We ran r²SCAN with semicore states on a Ga atom (bonded to 4 O at 1.83 to 1.90 Å) in amorphous Ga₂O₃ (defect-free, melt-quenched sample 2) (remark: such values missed their lab check; a learned potential made the glass) and found that its C_Q(⁷¹Ga) is -20.1 MHz.
When a shorted MIM capacitor with a wurtzite Al₀.₆₇Sc₀.₃₃N(0001) dielectric and Al(111) electrodes (8 cation planes thick, ordered alloy with zigzag chains of the rarer cation, fcc Al strained to fit the film, abrupt single-domain model, with 1/3 N removed for each outermost cation at its top interface, polarized away from the top interface) is calculated with PBEsol on r²SCAN+rVV10 geometries (remark: the same calculation in HSE06 missed its lab check), the Schottky barrier for electrons ΦBn (P away from the contact) is 0.55 eV, the electron injection barrier at the electrode to which the polarization points is 0.85 eV, the depth of the valence-band maximum below the electrode Fermi level (P away from the interface) is 2.27 eV and the hole Schottky barrier height with polarization pointing toward the interface is 1.97 eV.